baddeleyite (ZrO2), lanthanum replacing zirconium (La_Zr) by DFT-HSE06 => nearest-neighbour La–O distance, charge state +1 2.25 Å, magnitude of the La displacement from its lattice site for defect charge +1 0.21 Å, nearest-neighbour La–O distance, charge state -1 2.25 Å, magnitude of the La displacement from its lattice site for defect charge -1 0.10 Å
4H-SiC, hydrogen-magnesium pair (H_i–Mg_Si), 4H polytype, charge 0, spin 1/2, on the quasi-cubic site of Si, about C1 symmetry, nucleus: C with 3 Si at 1.85 to 1.87 Å and 1 Mg at 2.07 Å, with the most spin by PBEsol on HSE06 geometries => isotropic ¹³C hyperfine coupling constant 24.6 MHz, anisotropic ¹³C HFC A_aniso (A∥ = A_iso + 2A_aniso) 29.9 MHz, net spin within the atom's Voronoi cell 0.312 electrons
aqueous reaction Al(OH)2(H2O)-OSi(OH)3 + HBr (Al–O cleavage, Al silicate cluster model), with 3 extra waters treated explicitly, 1 mol L⁻¹ preassembled etchant, metal first coordinates the incoming group by B3LYP-D4/C-PCM (remark: this method missed its lab check; the metal has fewer neighbors than in many solids, so may react far more easily than its film; the metal may hold too few waters; ωB97M-V's barriers on metals are below measured ones; forms with a further bridge, which can be much lower, were left out) => increase in Gibbs energy at 25 °C across the pair of points setting the barrier in ωB97M-V 62.0 kJ mol⁻¹
2H-WSe2 (P63/mmc, #194), lanthanum replacing tungsten (La_W) by G0W0@r2SCAN + r2SCAN+rVV10 relaxation energies (remark: not converged with the cell's size; less sure for a partly filled d or f shell; a charge may not be stable; not checked against measurements) => E(-3/-2) - E_VBM 1.36 eV
adsorbed CH3 on a fluorinated monoclinic HfO2 (-111) surface carrying 18.3 F atoms per nm², coverage 0.76 × 10¹⁴ cm⁻², molecular state by r2SCAN+rVV10 (remark: the surface is metastable, as it has a lower form) => length of the shortest adsorbate-to-surface C-Hf bond 3.18 Å, maximum adsorption-induced C–H bond length change 0.004 Å
MgO (Fm-3m), In migration by the vacancy mechanism, path: the lowest for long-range travel, on Mg's site, paired with a vacancy of Mg, charge -1 by DFT-HSE06 (remark: a rival form or path lies close; not checked against measurements) => lowest principal component of the activation elastic dipole tensor, transition state minus the orientation average of the ground state (positive if the crystal expands) -5.6 eV, ΔP2 (ΔP1 ≤ ΔP2 ≤ ΔP3), principal values of the saddle-point elastic dipole minus the orientation-averaged ground-state dipole, positive = expansive -1.7 eV, maximum eigenvalue of the elastic dipole difference P_saddle − ⟨Pgs⟩, with ⟨ ⟩ the average over orientations (positive = expansive) 15.8 eV
Cu self-diffusion along the Σ27 (115)[1-10] symmetric tilt grain boundary in fcc Cu by DFT-r2SCAN (remark: this method missed its lab check) => Em(V_Cu) along [1-10] 0.36 eV, Em(V_Cu) along [55-2] 0.67 eV, self-interstitial migration barrier along [1-10] (Cu) 0.33 eV
Hf (P63/mmc), N trapped at a vacancy, N next to 5 Hf, including the vacancy's formation, N taken from N2 gas by DFT-r2SCAN (remark: not checked against measurements; a site further from the vacancy may bind it more) => solution energy without ZPE correction -1.26 eV, solution energy E_sol including zero-point energy -1.25 eV
2H-WS2, phosphorus replacing tungsten (P_W) by DD-RSH-CAM => nearest-neighbour P–S distance, charge state 0 2.25 Å, magnitude of the P displacement from its lattice site for defect charge 0 0.58 Å, nearest-neighbour P–S distance, charge state -1 2.25 Å, magnitude of the P displacement from its lattice site for defect charge -1 0.57 Å
the reaction Ru(OH)* + H* → Ru* + H2O* on Ru(10-15) by harmonic transition-state theory on rev-vdW-DF2 (remark: this method missed its lab check on barriers; the saddle is only one stage's, and another may be higher; DFT didn't follow the whole path) => log10 of the forward rate constant in site⁻¹ s⁻¹ at 200 °C and unit coverages -1.1, log10 of the forward rate constant in site⁻¹ s⁻¹ at 300 °C and unit coverages 1.5, log10 of the forward rate constant in site⁻¹ s⁻¹ at 400 °C and unit coverages 3.3, log10 of the reverse rate coefficient in s⁻¹ per surface site at 300 °C, for unit coverages of the reacting species 7.9
cobalt solute at the Σ3[1-10](111) symmetrical tilt grain boundary in body-centered cubic tungsten, solute coverage of one atom per 0.70 nm² by DFT-PBEsol (remark: only its sign in r2SCAN was checked against measurements) => Rice-Wang embrittlement energy per solute atom, signed negative for embrittlers and positive for cohesion enhancers, solute not redistributed after cleavage 0.59 eV
V_O near the a-ZrO2/a-Al2O3 interface, 4.2 Å inside amorphous ZrO2 from interface 1, site with 3 bonds to Zr, EF set at EV of amorphous ZrO2, exchange with O2 molecules by DFT-r2SCAN (remark: one site in one model; a nearby site is lower; a lower state of another sort isn't counted; a lower structure may be missing; not checked against measurements) => E_f (q = +2) -0.50 eV
GaAs, arsenic monovacancy (V_As), charge 0, spin 1/2, about Cs symmetry, nucleus: Ga with 4 As at 2.45 to 2.46 Å, 4.13 Å from the atom with the most spin by DD-PBE0 on HSE06 geometries (remark: this charge is never the stable one) => net spin within the atom's Voronoi cell 0.023 electrons
the gas-phase ion-pair formation e⁻ + InFCl2 → InCl2⁺ + F⁻ + e⁻ by PBE0-D3(BJ)//ωB97X-D3(BJ) (remark: not checked against measurements) => thermochemical onset at 0 K 9.22 eV
Si0.5Ge0.5(001) 2×1 surface with spectator H adatoms away from the reaction site, its in-plane lattice fixed to that of Si (−2.0% strain), reaction SiHCl3(g) → SiHCl2* + Cl* (dissociative adsorption; SiHCl2 goes to the Ge atom and Cl to the Si atom) at the two atoms of one dimer (bare Si and bare Ge), surface supercell of 2.36 nm² by r2SCAN+rVV10 (remark: not checked against measurements; one random arrangement of the alloy) => E_ads before reaction (negative = bound) -0.42 eV, E_rxn (product vs. separated reactants) -2.15 eV
regular Ga atom (as a self-trapping site) near the interface of amorphous SiO2 on amorphous InGaZnO4 (model 2), at a depth of 4.2 Å in amorphous InGaZnO4 from interface 1, 4-fold coordinated by O by DFT-r2SCAN (remark: one site in one model; shallow levels aren't counted) => thermodynamically stable charge state for all Fermi levels in the gap of amorphous InGaZnO4 0.00 e
gaseous IrMe⁺, quartet, cation of: methyliridium by ωB97M-V//ωB97X-D3(BJ) (remark: the doublet is spin-contaminated, so the true gap may differ much) => ΔE_elec (doublet − quartet) 0.38 eV
monolayer H-MoSTe (Te–Mo–S, Te side down) stacked on monolayer WSe2 in the AbA CbC configuration, bottom-up stacking notation, uppercase anions, strained into a commensurate 1×1 cell by r2SCAN+rVV10 (remark: not checked against measurements) => energy of the valence band top at the Gamma point measured from the vacuum level above -6.132 eV, fraction of the VBM state localized on layer 1 from the bottom 1 %, fraction of the VBM state localized on layer 2 from the bottom 99 %, vacuum-aligned CBM at K (top-side vacuum reference) -5.206 eV, projected weight of the lowest-energy conduction band state on layer 1 from the bottom 100 %, projected weight of the lowest-energy conduction band state on layer 2 from the bottom 0.00 %
dual cation-doped m-Hf0.5Zr0.5O2 (P21/c) with Gd on 12.5% and Si on 6.25% of cation sites and charge-compensating vacancies on 3.12% of O sites, zero pressure, one Hf13Zr13Gd4Si2O62 SQS by DFT-PBEsol (remark: not checked against measurements) => smallest of the three pseudocubic lattice parameters 5.207 Å, length of the middle pseudocubic axis 5.218 Å, longest pseudocubic lattice constant 5.294 Å
silanol-terminated SiO2(101) in the α-cristobalite structure, αOH = 4.9 OH/nm² (single silanols only), reaction O-MoCl2(OH)2* + H2O → O-MoCl(OH)3* + HCl (co-reactant's ligand exchange; following O-H* + MoCl5 → O-MoCl4* + HCl and then O-MoCl4* + H2O → O-MoCl3(OH)* + HCl and then O-MoCl3(OH)* + H2O → O-MoCl2(OH)2* + HCl; the grafted Mo is bonded to one O of the surface), surface supercell of 1.63 nm² by rev-vdW-DF2//r2SCAN+rVV10 (remark: r2SCAN+rVV10 missed its lab check on barriers; a lower path may exist; other bonds change too) => activation energy with respect to the adsorbed reactant 0.66 eV, transition state energy with respect to the isolated reactants -0.07 eV, reverse barrier relative to an intermediate state 0.42 eV, overall energy barrier including desorption (largest rise from any state to a later one) 0.92 eV
interstitial C near the interface of SiO2 on the polar faces of 4H-SiC, 3.3 Å into the amorphous SiO2 from interface 1, the Si face, (0001), of 4H-SiC against SiO2, bonded to 1 O + 1 Si at charge +2, bonded to 1 O + 2 Si at charge -2 by DFT-HSE06 (remark: one site in one model) => total spin magnetisation in charge state -1 1 Bohr magnetons, shortest bond length of the C atom, to O, charge state -1 1.34 Å, IAO charge on the carbon atom (q = -1) -0.47 e, Hirshfeld spin moment of the C atom carrying the most spin, charge state -1 0.50 Bohr magnetons
the Σ5 (110)/(7-10)[001] asymmetric tilt grain boundary in bcc Mo by DFT-r2SCAN => nearest-neighbor Mo-Mo distance (shortest) 2.50 Å
the gas-phase ion-pair formation e⁻ + NiMe → Ni⁺ + CH3⁻ + e⁻ by r2SCAN-D4//ωB97X-D3(BJ) (remark: not checked against measurements; the double hybrid and the other functionals disagree) => thermochemical onset at 0 K 10.82 eV
amorphous InGaZnO4, O atom (neighbours Ga at 1.86 Å (which has 4 O), Zn at 1.95 Å (4 O), In at 2.13 Å (6 O); 1.99 Å from the defect) at an O vacancy (charge +2; the missing O was bonded to 2 Ga and 1 Zn; nearest metals Ga at 2.1 Å, Zn at 2.2 Å, Ga at 2.6 Å, Zn at 3.0 Å and In at 3.2 Å), 1 eV broadening, energy scale calibrated to ZnO's measured peak by LAK with a full core hole on r2SCAN geometries (remark: such values missed their lab check; a learned potential made the glass) => onset energy of the oxygen K-edge NEXAFS spectrum at the 0.25 Mb level 531.62 eV, O K-edge XAS centroid (528–548 eV) 538.29 eV, O K-edge NEXAFS peak position (1st of 4) 533.2 eV, O K-edge absorption peak energy (2nd of 4 peaks) 535.4 eV, O K-edge absorption peak energy (3rd of 4 peaks) 539.1 eV, O K-edge XANES peak energy (peak 4 of 4) 541.6 eV
bond scission in adsorbed AlH(N(CH3)2) giving the adsorbates Al(N(CH3)2) and H on NiAl(110) with mixed Al/Ni termination by optB88-vdW//rev-vdW-DF2 (remark: the same calculation in rev-vdW-DF2 missed its lab check) => ETS − EIS, with the adsorbed reactant as initial state 0.41 eV
gas-phase reaction WI3 → WI2 + I by ωB97M-V//PBE0-D3(BJ) => bond-breaking enthalpy at 298 K 277.6 kJ mol⁻¹, reaction free energy at 298 K and 1 bar 236 kJ mol⁻¹, reaction free energy at 500 K and 1 bar 206 kJ mol⁻¹, reaction free energy at 700 K and 1 bar 177 kJ mol⁻¹
gaseous ZnH(NEtMe)⁻, doublet, anion of: (ethylmethylamido)hydridozinc by ωB97X-D3(BJ) (remark: the ion is at best metastable) => distance from central Zn to ligand H 1.619 Å, d(Zn–N) 1.927 Å, angle between the Zn–H and Zn–N bonds 130 °
interstitial oxygen in amorphous indium gallium zinc oxide (In:Ga:Zn = 4:1:1), at a site where it rests at charge 0 as a peroxide ion, with O bonded to In at 2.22 Å, In at 2.30 Å, In at 2.30 Å, and O bonded to In at 2.16 Å, In at 2.17 Å, Fermi level at the conduction band minimum, against ½O2 by DFT-HSE06 (remark: a learned potential made the glass; not checked against measurements, and a related check on crystals missed; one site in one model; includes a lasting rearrangement of the glass) => E_f (q = 0) 0.60 eV, E_f (q = -2) -0.53 eV
β-Si3N4, hydrogen-vacancy pair (H_i–V_N), charge -1, spin 1/2, on the N site with 3 Si at a mean 1.74 Å, about C1 symmetry, nucleus: Si with 4 N at 1.71 to 1.74 Å, 5.48 Å from the atom with the most spin by r2SCAN on HSE06 geometries (remark: this charge is never the stable one; the isotropic part lacks core polarization) => isotropic HFCC of ²⁹Si -38.7 MHz, ²⁹Si anisotropic HFCC A_aniso (A∥ = A_iso + 2A_aniso) -2.15 MHz
reactant complex of the gas-phase reaction Ru(chd)(CO)2 + SiH3NHSiH3 → RuH(N(SiH3)2)(chd)(CO)2, singlet; second reactant: a molecular model of an imide bridge; surface modeled: silicon nitride; chd: 1,3-cyclohexadiene by ωB97X-D3(BJ) => S − ΣS(free reactants) at 298 K, 1 bar -203.9 J/(mol K), length of the additional Ru-Si bond between the two reactants 2.40 Å, MBO(Ru–Si) for the additional bond between reactants 1 and 2 0.70, length of the additional Ru-H bond between the two reactants 1.64 Å, MBO(Ru–H) for the additional bond between reactants 1 and 2 0.55, Hirshfeld charge of the first reactant fragment 0.18 e
wurtzite CoO(0001) with 5.7 bridging OH per nm² (a model of native cobalt oxide), reaction [C2H3O2]* + HfCl4 → Cl* + [C2H3O2]HfCl3* at a full inhibitor layer of acetic acid (bound by AcOH + OH* → C2H3O2* + H2O; 5.7 per nm²), less one molecule per cell,, at a gas pressure of 10 Pa, in a 1.40 nm² simulation cell by transition-state theory on rev-vdW-DF2//r2SCAN+rVV10 (remark: not checked against measurements; from a constrained structure, not a true saddle; other bonds change too; the constraint may raise the top; the product can fall back, so it assumes a further step that takes 1 s; this method nearly closes the oxide's gap; with estimated vibrations) => log10 of the net rate per site in s⁻¹ at 150 °C, for this reaction in the absence of competing ones -10.1, log10 of the net rate per site in s⁻¹ at 250 °C, for this reaction in the absence of competing ones -5.7, log10 of the net rate per site in s⁻¹ at 350 °C, for this reaction in the absence of competing ones -4.1
anatase (TiO2), iron replacing titanium (Fe_Ti), charge -1, spin 5/2, about D2d symmetry, nucleus: Ti with 6 O at 1.87 to 1.99 Å, 3.75 Å from the atom with the most spin, mean of 4 alike by PBEsol on HSE06 geometries => net spin within the atom's Voronoi cell 0.038 electrons